## CrTi4 in I4/m, under biaxial strain of +3% in the (001) plane
HSE12s results
volume: 16.8 Å³ per atom

## orthorhombic Cu2GeSe3 in Imm2, +0.5% biaxial strain in the (001) plane
PET-MAD-S 1.6 (machine-learned potential) results
energy relative to the unstrained cell: 0.226 meV/atom
mean in-plane stress, positive in tension: 0.333 GPa

## InCrLi2O4 in C2/m
TM results
net moment: 0.00 μB per atom

## Zn3CdS3Te in Cm, uniaxial strain ε = +1.5% along [100]
revPBE0 results
lowest optical phonon at the zone centre (negative if imaginary): 38.68 cm⁻¹

## AlIn2ScN4 in Cmmm
PET-MAD-S 1.6 (machine-learned potential) results
volume: 11.2 Å³ per atom

## Ga7P5Sb2 in R3m
PET-OMat-S (machine-learned potential) results
bulk modulus: 62 GPa

## MoZr2HfN4 in I4/mmm
PET-OMat-S (machine-learned potential) results
energy of formation: -1.42 eV per atom

## NiCo3Nb2Si4 in C222
DFT-r2SCAN results
density of states within about 0.4 eV of the Fermi level: 0.512 states/eV per atom
spin polarisation near the Fermi level: 5.90 %
shear modulus (Hill average): 111.7 GPa
Young's modulus (Hill average): 285.7 GPa
highest zone-centre vibration of the computed cell: 552.4 cm⁻¹
largest spin moment on one atom: 0.332 μB

## Ti2TaPd3Ge3 in Amm2
DFT-HSE06 results
volume: 15.5 Å³ per atom

## TiCa4SiO8 in Cmmm
DFT-PBEsol results
volume: 11.3 Å³ per atom

## PdLiKCl6 in P312, under biaxial strain of -1.6% in the (11-20) plane
DFT-r2SCAN results
lattice constant a: 6.275 Å
lattice constant c: 6.833 Å
density: 2.564 g/cm³
mean distance to the nearest neighbour: 2.435 Å
shortest distance from Cl to its first shell of neighbours: 2.329 Å
longest distance from Cl to its first shell of neighbours: 2.546 Å

## BaPtZn2 in R-3m
DFT-PBEsol results
remark: without LO-TO splitting
top optical phonon: 188 cm⁻¹

## TaLaN2O in Ima2
SG4 results
hole mass (harmonic mean over directions): 1.517 m_e

## HfCdN2 in R-3m
DFT-HSE06 results
computed band gap: 2.79 eV

## Hf6Nb2WIn3 in Cmmm
PET-OMat-S (machine-learned potential) results
remark: without LO-TO splitting
top optical phonon: 182 cm⁻¹

## SnZnPtRh in Pmmm
DFT-HSE06 results
energy of formation: -0.62 eV per atom